{"formula": "amorphous InGaZnO4 (cooled at 3 K/ps)", "case": "H atom (neighbours Ga at 1.68 Å (which has 3 O), Zn at 1.76 Å (3 O); nearest O at 2.63 and 2.69 Å) at an O vacancy holding one H (charge +1; as H on metal; the missing O was bonded to 2 In, 1 Ga and 1 Zn; nearest metals Ga at 1.6 Å, Zn at 2.0 Å, In at 2.2 Å, In at 2.6 Å and Zn at 3.3 Å)", "xc": "LAK on r2SCAN geometries", "remark": "such values missed their lab check, which had only other elements; a learned potential made the glass", "²H quadrupolar coupling constant (C_Q) [MHz]": 0.051, "EFG asymmetry parameter η": 0.52}